Calculated properties

r2SCAN on HSE06 geometries predicts that Os on Al's site in wurtzite AlN (P63mc) (charge +2, spin 1/2, about Cs symmetry, nucleus: N with 1 Os at 1.88 Å and 3 Al at 1.95 to 1.98 Å, 1.88 Å from the atom with the most spin, mean of 2 alike) (remark: in a test radical the isotropic part was over 25% off the all-electron value) has an isotropic part of the nitrogen-14 hyperfine tensor of 3.96 MHz and a ¹⁴N dipolar HFCC A$_{dip}$ (A∥ = A$_{iso}$ + 2A_dip) of 4.96 MHz.